Computed values

detailed balance with unit sticking on rev-vdW-DF2 predicts that AlH₂(CH₃) on the Al/Ru-terminated (110) surface of RuAl (remark: this method missed its lab check on binding energies; a bond is so stretched that an adsorbate may be little more than its pieces) has a desorption rate constant at 200 °C, log10(k/s⁻¹) of -24.9, a desorption rate constant at 300 °C, log10(k/s⁻¹) of -17.8 and a desorption rate constant at 400 °C, log10(k/s⁻¹) of -12.8.
detailed balance with unit sticking on r2SCAN+rVV10//rev-vdW-DF2 gives Al(dmap)I2 adsorbed on Al-terminated Ni2Al3(10-11) (dmap: 1-dimethylamino-2-propoxide) (remark: the same calculation in rev-vdW-DF2 missed its lab check on binding energies; some starts fell apart, so it may be short-lived) a desorption rate constant at 200 °C, log10(k/s⁻¹) of -3.3, a desorption rate constant at 300 °C, log10(k/s⁻¹) of 0.4 and a desorption rate constant at 400 °C, log10(k/s⁻¹) of 3.0.
detailed balance with unit sticking on rev-vdW-DF2 predicts that CH₃ on η2-CuAl(001), Al/Cu termination, axes chosen so that b < c < a (remark: this method missed its lab check on binding energies) has a desorption rate constant at 200 °C, log10(k/s⁻¹) of -9.4, a desorption rate constant at 300 °C, log10(k/s⁻¹) of -5.0 and a desorption rate constant at 400 °C, log10(k/s⁻¹) of -2.0.
detailed balance with unit sticking on RPBE//rev-vdW-DF2 gives CH3C(CH2)OH adsorbed on Al-terminated NiAl(100) (remark: the same calculation in rev-vdW-DF2 missed its lab check on binding energies) a desorption rate constant at 200 °C, log10(k/s⁻¹) of 4.4, a desorption rate constant at 300 °C, log10(k/s⁻¹) of 6.8 and a desorption rate constant at 400 °C, log10(k/s⁻¹) of 8.4.